Task: estimate the DFT-PBEsol result for Na3TaF8 (C2/c, #15) (-2% (100) biaxial strain) (remark: doubtful).
Answer: electron effective mass 7.26 electron masses

Task: estimate the DFT-PBEsol result for ordered Tl2CTe2.5Se0.5 (C2, #5) (remark: doubtful: the gap is so narrow that the bands may be inverted).
Answer: electron effective mass 0.41 electron masses

Task: estimate the BLYP result for Al2SSe2 (I4_1md, #109) (ε_[110] = -3.6%, uniaxial).
Answer: electron effective mass 0.30 electron masses

Task: estimate the rev-vdW-DF2 result for TeAsBr (P3m1, #156) (using the TeAsI cell parameters) (remark: doubtful: two programs disagree under rev-vdW-DF2).
Answer: electron effective mass 0.21 electron masses

Task: estimate the rVV10 result for C4H4GaI3N2 (P-1, #2) (-3.6% biaxial (010) strain at constant perpendicular cell length) (remark: doubtful).
Answer: electron effective mass 2.70 electron masses

Q: What does DFT-HSE06 give for TiSn3O8 (Immm) (+1% biaxial strain in the (001) plane)?
A: The electron effective mass is 0.40 electron masses.

Task: estimate the DFT-r2SCAN result for PbZn2O3 (Immm, #71).
Answer: electron effective mass 0.86 electron masses

Q: What does rVV10 give for C5FeO5 (C2/c, #15) (+1% (001) biaxial strain)?
A: The electron effective mass is 4.58 electron masses.

Q: What does MS0 give for ordered In1.5Al0.5O3 (Cmc2_1, #36)?
A: The electron effective mass is 0.22 electron masses.

Q: What does DFT-r2SCAN give for MgCd6Se5Te2 (R3m)?
A: The electron effective mass is 0.10 electron masses.

Q: What does r2SCAN+rVV10 give for litharge (PbO) (under +6.75% shear between [100] and [001])?
A: The electron effective mass is 0.34 electron masses.

Task: estimate the DFT-r2SCAN result for Hg2Mg5S7 (I-4m2).
Answer: electron effective mass 0.32 electron masses

Task: estimate the rVV10 result for C7H3IN4 (P2_1, #4) (at p = 1.5 GPa).
Answer: electron effective mass 4.01 electron masses

Task: estimate the WC result for NaCaLuH6 (P-6) (remark: doubtful).
Answer: electron effective mass 1.08 electron masses

Q: What does DFT (LDA) give for K3Ba6SbP2O3 (C2/m, #12)?
A: The electron effective mass is 0.17 electron masses.

Task: estimate the SG4 result for C20H10N4O2 (P-1, #2) (at p = 2 GPa).
Answer: electron effective mass 1.59 electron masses

Task: estimate the LMBJ result for ordered NaIn0.5Ga0.5S2 (Amm2, #38).
Answer: electron effective mass 0.41 electron masses

Task: estimate the DFT-r2SCAN result for Al5Ga2P6As (R3m, #160) (at p = 4 GPa).
Answer: electron effective mass 0.33 electron masses

Q: What does DFT-PBEsol give for FePSe (P2_1/c, #14) (ε_[001] = -1.5%, uniaxial) (remark: doubtful: the gap is so narrow that the bands may be inverted)?
A: The electron effective mass is 1.86 electron masses.

Q: What does DFT-PBEsol give for Ag2ZnSiSSe3 (Cm, #8) (+2.4% (001) biaxial strain)?
A: The electron effective mass is 0.10 electron masses.

Task: estimate the rVV10 result for ScHI2 (R3m, #160) (under +4.5% shear between [1-100] and [0001]) (remark: doubtful).
Answer: electron effective mass 1.07 electron masses

Q: What does DFT-PBEsol give for Si4SO7 (R3, #146)?
A: The electron effective mass is 0.32 electron masses.

Task: estimate the r2SCAN+D3(BJ) result for C8H8Br4 (P2_1/c, #14) (+1.5% (001) biaxial strain) (remark: doubtful).
Answer: electron effective mass 2.51 electron masses

Task: estimate the DFT-r2SCAN result for Zn2SeO (P-4m2, #115).
Answer: electron effective mass 0.13 electron masses